DFT results

With PBEsol, we obtain for cubic TiS₂ (space group Pa3̄, #205) a lowest Γ-point phonon frequency excluding acoustic modes (imaginary reported as negative) of -123.0 cm-1.

With MACE-MPA-0 (machine-learned potential), we obtain for hexagonal LaRu₂Zn (space group P6₃/mmc, #194) a lowest Γ-point phonon frequency excluding acoustic modes (imaginary reported as negative) of 28.34 cm-1.